Calculated properties

compound & space group & functional & result \\
\hline
CaCu2EuSb2 & #164 & r2SCAN meta-GGA & electric field gradient (EFG) V_zz at calcium nuclei -0.29 ×10²¹ V/m²; asymmetry parameter of the electric field gradient at Ca 0.00; magnitude of C_Q(Ca) 0.282 MHz; highest NQR transition frequency for Ca 0.060 MHz; electric field gradient (EFG) V_zz at europium nuclei -0.91 ×10²¹ V/m²; asymmetry parameter of the electric field gradient at Eu 0.00 \\
K2Pa(PO4)2 & P-3 & r2SCAN meta-GGA & electric field gradient (EFG) V_zz at potassium nuclei -2.64 ×10²¹ V/m²; asymmetry parameter of the electric field gradient at K 0.00; magnitude of C_Q(K) 3.85 MHz; highest NQR transition frequency for K 1.92 MHz; electric field gradient (EFG) V_zz at phosphorus nuclei -2.78 ×10²¹ V/m²; asymmetry parameter of the electric field gradient at P 0.00 \\
tellurium disulfide (TeS2) & #60 & r²SCAN+rVV10 & electric field gradient (EFG) V_zz at tellurium nuclei -26.7 ×10²¹ V/m²; asymmetry parameter of the electric field gradient at Te 0.22; electric field gradient (EFG) V_zz at sulfur nuclei -16.6 ×10²¹ V/m²; asymmetry parameter of the electric field gradient at S 0.89; magnitude of C_Q(S) 27.9 MHz; highest NQR transition frequency for S 15.7 MHz \\
MnAu3Al2 & Cmmm & r2SCAN meta-GGA & electric field gradient (EFG) V_zz at manganese nuclei 0.99 ×10²¹ V/m²; asymmetry parameter of the electric field gradient at Mn 0.38; magnitude of C_Q(Mn) 7.93 MHz; highest NQR transition frequency for Mn 2.31 MHz \\
Al10CaRh2 & #63 & r2SCAN meta-GGA & electric field gradient (EFG) V_zz at calcium nuclei -0.48 ×10²¹ V/m²; asymmetry parameter of the electric field gradient at Ca 0.80; magnitude of C_Q(Ca) 0.474 MHz; highest NQR transition frequency for Ca 0.095 MHz; electric field gradient (EFG) V_zz at rhodium nuclei 1.92 ×10²¹ V/m²; asymmetry parameter of the electric field gradient at Rh 0.94 \\
Al3IrTi & #221 & r2SCAN meta-GGA & electric field gradient (EFG) V_zz at titanium nuclei 4.65 ×10²¹ V/m²; asymmetry parameter of the electric field gradient at Ti 0.34; magnitude of C_Q(Ti) 27.8 MHz; highest NQR transition frequency for Ti 5.88 MHz \\
Ca2Ir3Ti & #194 & r2SCAN meta-GGA & electric field gradient (EFG) V_zz at calcium nuclei 2.07 ×10²¹ V/m²; asymmetry parameter of the electric field gradient at Ca 0.00; magnitude of C_Q(Ca) 2.04 MHz; highest NQR transition frequency for Ca 0.438 MHz; electric field gradient (EFG) V_zz at titanium nuclei -7.37 ×10²¹ V/m²; asymmetry parameter of the electric field gradient at Ti 0.00 \\
LaMg5P4 & #164 & r2SCAN meta-GGA & electric field gradient (EFG) V_zz at lanthanum nuclei -1.62 ×10²¹ V/m²; asymmetry parameter of the electric field gradient at La 0.00; magnitude of C_Q(La) 8.07 MHz; highest NQR transition frequency for La 1.73 MHz \\
Ba3Pd2Sb4 & #12 & r²SCAN+rVV10 & electric field gradient (EFG) V_zz at palladium nuclei 4.38 ×10²¹ V/m²; asymmetry parameter of the electric field gradient at Pd 1; magnitude of C_Q(Pd) 69.9 MHz; highest NQR transition frequency for Pd 18.5 MHz \\
ZrNbNi & P21/m & r2SCAN meta-GGA & electric field gradient (EFG) V_zz at zirconium nuclei 5.12 ×10²¹ V/m²; asymmetry parameter of the electric field gradient at Zr 0.97; magnitude of C_Q(Zr) 21.8 MHz; highest NQR transition frequency for Zr 5.78 MHz; electric field gradient (EFG) V_zz at niobium nuclei 7.55 ×10²¹ V/m²; asymmetry parameter of the electric field gradient at Nb 0.40 \\
Bi2GaIn8 & #71 & r2SCAN meta-GGA & electric field gradient (EFG) V_zz at gallium nuclei 5.46 ×10²¹ V/m²; asymmetry parameter of the electric field gradient at Ga 0.15; magnitude of C_Q(Ga) 22.6 MHz; highest NQR transition frequency for Ga 11.3 MHz; electric field gradient (EFG) V_zz at bismuth nuclei 19.3 ×10²¹ V/m²; asymmetry parameter of the electric field gradient at Bi 0.95 \\
NpB2 & P6/mmm & r2SCAN meta-GGA & electric field gradient (EFG) V_zz at boron nuclei 0.23 ×10²¹ V/m²; asymmetry parameter of the electric field gradient at B 0.00; magnitude of C_Q(B) 0.226 MHz; highest NQR transition frequency for B 0.113 MHz \\
BrSb3Sr5 & #193 & r²SCAN+rVV10 & electric field gradient (EFG) V_zz at antimony nuclei -8.13 ×10²¹ V/m²; asymmetry parameter of the electric field gradient at Sb 0.07; magnitude of C_Q(Sb) 107 MHz; highest NQR transition frequency for Sb 32.0 MHz; electric field gradient (EFG) V_zz at bromine nuclei 1.75 ×10²¹ V/m²; asymmetry parameter of the electric field gradient at Br 0.00 \\
tungsten difluoride dioxide (WO2F2) & #9 & r²SCAN+rVV10 & electric field gradient (EFG) V_zz at tungsten nuclei 11.4 ×10²¹ V/m²; asymmetry parameter of the electric field gradient at W 0.18 \\
CuRhV6 & #200 & r2SCAN meta-GGA & electric field gradient (EFG) V_zz at vanadium nuclei 2.95 ×10²¹ V/m²; asymmetry parameter of the electric field gradient at V 0.98; magnitude of C_Q(V) 3.70 MHz; highest NQR transition frequency for V 0.711 MHz; electric field gradient (EFG) V_zz at rhodium nuclei 0.00 ×10²¹ V/m²; electric field gradient (EFG) V_zz at copper nuclei 0.00 ×10²¹ V/m² \\
chlorine dioxide (ClO2) & #61 & r²SCAN+rVV10 & electric field gradient (EFG) V_zz at chlorine nuclei 26.3 ×10²¹ V/m²; asymmetry parameter of the electric field gradient at Cl 0.82; magnitude of C_Q(Cl) 52.0 MHz; highest NQR transition frequency for Cl 28.7 MHz \\
VNi4Pt & F-43m & r2SCAN meta-GGA & electric field gradient (EFG) V_zz at vanadium nuclei 0.00 ×10²¹ V/m²; electric field gradient (EFG) V_zz at nickel nuclei -0.81 ×10²¹ V/m²; asymmetry parameter of the electric field gradient at Ni 0.00; magnitude of C_Q(Ni) 3.16 MHz; highest NQR transition frequency for Ni 1.58 MHz; electric field gradient (EFG) V_zz at platinum nuclei 0.00 ×10²¹ V/m² \\
Ag2La2Sn3 & #63 & r2SCAN meta-GGA & electric field gradient (EFG) V_zz at silver nuclei -2.99 ×10²¹ V/m²; asymmetry parameter of the electric field gradient at Ag 0.56 \\
Cl6KPbV & #149 & r²SCAN+U+rVV10 & electric field gradient (EFG) V_zz at potassium nuclei -0.186 ×10²¹ V/m²; asymmetry parameter of the electric field gradient at K 0.00; magnitude of C_Q(K) 0.270 MHz; highest NQR transition frequency for K 0.135 MHz; electric field gradient (EFG) V_zz at lead nuclei 10.3 ×10²¹ V/m²; asymmetry parameter of the electric field gradient at Pb 0.00 \\
UNi2SiC & Cmcm & r2SCAN meta-GGA & electric field gradient (EFG) V_zz at carbon nuclei -0.93 ×10²¹ V/m²; asymmetry parameter of the electric field gradient at C 0.90 \\
Na4Ag2SbP & Amm2 & r2SCAN meta-GGA & electric field gradient (EFG) V_zz at silver nuclei -19.6 ×10²¹ V/m²; asymmetry parameter of the electric field gradient at Ag 0.34; electric field gradient (EFG) V_zz at antimony nuclei 7.77 ×10²¹ V/m²; asymmetry parameter of the electric field gradient at Sb 0.89; magnitude of C_Q(Sb) 102 MHz; highest NQR transition frequency for Sb 27.5 MHz \\
Hf4SiTe5 & #12 & r²SCAN+rVV10 & electric field gradient (EFG) V_zz at silicon nuclei -0.73 ×10²¹ V/m²; asymmetry parameter of the electric field gradient at Si 0.10 \\
Bi3Sr & #12 & r²SCAN+rVV10 & electric field gradient (EFG) V_zz at strontium nuclei 1.67 ×10²¹ V/m²; asymmetry parameter of the electric field gradient at Sr 0.93; magnitude of C_Q(Sr) 12.3 MHz; highest NQR transition frequency for Sr 1.91 MHz \\
CaEuFeNbO6 & F-43m & r²SCAN+U & electric field gradient (EFG) V_zz at calcium nuclei 0.00 ×10²¹ V/m²; electric field gradient (EFG) V_zz at europium nuclei 0.00 ×10²¹ V/m²; electric field gradient (EFG) V_zz at iron nuclei 0.00 ×10²¹ V/m²; electric field gradient (EFG) V_zz at niobium nuclei 0.00 ×10²¹ V/m²; electric field gradient (EFG) V_zz at oxygen nuclei 0.35 ×10²¹ V/m²; asymmetry parameter of the electric field gradient at O 0.18 \\